Simulation summary

At the HSE06 hybrid DFT level, the (1 0 0) face of tetragonal HfNbSn (space group I4/mmm) (4.0-Å-thick slab) shows a mean density of states in a window of roughly ±0.2 eV centred on E_F of 0.949 states/eV per atom.
At the DFT (PBEsol) level, the (0 0 1) face of tetragonal AgAl8 (space group I4/mmm) (8.0-Å-thick slab) shows a mean density of states in a window of roughly ±0.2 eV centred on E_F of 0.455 states/eV per atom.
According to r²SCAN+SOC, tetragonal Hf4VN4 (space group I4/m) has a mean density of states in a window of roughly ±0.2 eV centred on E_F of 0.358 states/eV per atom.
According to DFT (PBEsol), tetragonal RhBi4 (space group P4/nbm) has a mean density of states in a window of roughly ±0.2 eV centred on E_F of 0.536 states/eV per atom, a G_VRH of 19.14 GPa, a modulus of elasticity (Hill average) of 52.61 GPa, a second-order elastic constant C11 of 128.8 GPa, a second-order elastic constant C12 of 52.75 GPa and a second-order elastic constant C13 of 49.93 GPa.